DFT results

As₂CaIn₂ (R3̄m), p-type conduction by r²SCAN + SOC (remark: The undoped crystal's own electrons and holes change the coefficient by 10 μV/K or more up to 10¹⁸ per cm³ at 600 K and up to 10¹⁹ at 900 K, and the second set's often at heavier doping and lower temperature too. Those values hang on the gap, and on giving electrons and holes the same relaxation time. r2SCAN usually makes a gap too narrow. HSE06 gives these bands a gap of 0.45 eV) → S at carrier concentration 1e+18 cm⁻³ and T = 900 K 53 μV K⁻¹, S at carrier concentration 1e+19 cm⁻³ and T = 900 K 237 μV K⁻¹, S at carrier concentration 1e+20 cm⁻³ and T = 900 K 114 μV K⁻¹
Ba₂O₅Sc₂ (C2/c) by r2SCAN → clamped-ion dielectric permittivity ε(∞) 3.70, ionic dielectric constant ε_ion 12.7, n 1.92, refractive index anisotropy (Δn) 0.075, R (below Eg) 0.100, electronic polarizability 17.9 Å³ per formula unit
melilite-type Be₂Nd₂O₇Si, at 300 kelvin by r2SCAN → lattice thermal conductivity along the a axis within a single 100 nm grain 5.1 W/m-K, intragranular κ_lat along the b axis (grain size 100 nm) 5.1 W/m-K, c-axis κph within one 100 nm crystallite 4.0 W/m-K
BLa₃N₂O₃ (Pnma), at 300 kelvin by r2SCAN → size of cubic forces relative to harmonic forces in per cent for classical thermal motion 13, % of heat-carrying phonon scattering from 4ph processes 9, percentage contribution of tunneling to thermal conductivity 16
Fe2TiO5 (Cmcm) by r²SCAN+U → F_vib(50 K) 69 meV atom⁻¹, F_vib(100 K) 68 meV atom⁻¹, F_vib(200 K) 61 meV atom⁻¹, F_vib(298 K) 46 meV atom⁻¹, F_vib(600 K) -34 meV atom⁻¹, F_vib(1000 K) -195 meV atom⁻¹
lead sesquioxide (P2₁/c), negative charge carriers (e⁻) by HSE06 + SOC → S at carrier concentration 1e+18 cm⁻³ and T = 300 K -597 μV K⁻¹, S at carrier concentration 1e+19 cm⁻³ and T = 300 K -399 μV K⁻¹, S at carrier concentration 1e+20 cm⁻³ and T = 300 K -207 μV K⁻¹, S at carrier concentration 1e+21 cm⁻³ and T = 300 K -51 μV K⁻¹
barium monoaluminate (Ama2) by r2SCAN → refractive index na (E ∥ a) 1.698, nb 1.699, index of refraction for c-polarized light 1.684 [lab value: BaAl2O4 (P63): refractive index = 1.683 (at 589 nm)]
Tl2ZrS3 (P21/m), holes by HSE06 + SOC → S at carrier concentration 1e+18 cm⁻³ and T = 900 K 553 μV K⁻¹, S at carrier concentration 1e+19 cm⁻³ and T = 900 K 357 μV K⁻¹, S at carrier concentration 1e+20 cm⁻³ and T = 900 K 172 μV K⁻¹, S at carrier concentration 1e+21 cm⁻³ and T = 900 K 64 μV K⁻¹
Ca₆GeO₈ (Fm3̄m), p-type conduction by r²SCAN + SOC → S at carrier concentration 1e+18 cm⁻³ and T = 900 K 851 μV K⁻¹, S at carrier concentration 1e+19 cm⁻³ and T = 900 K 652 μV K⁻¹, S at carrier concentration 1e+20 cm⁻³ and T = 900 K 454 μV K⁻¹, S at carrier concentration 1e+21 cm⁻³ and T = 900 K 255 μV K⁻¹
ordered AlSb₀.₅P₀.₅ (P4̄m2) by r²SCAN+rVV10 and r²SCAN (remark: signs depend on the cell's orientation) → d15 -1.4 pC/N, d31 -0.6 pC/N
LaAlSe2 (Pm), at 300 K by r2SCAN → phonon frequency at 50% of cumulative κ_lat (grain size 100 nm) 74 cm^-1, phonon frequency at 90% of cumulative κ_lat (grain size 100 nm) 132 cm^-1
AgAs₂In₃S₂ (P4̄m2), at 600 kelvin by r²SCAN+rVV10 → median speed of the phonons responsible for heat conduction along the hardest heat-flow direction 1.5 km/s, median relaxation time of heat-carrying phonons along the lowest-κ direction 14 ps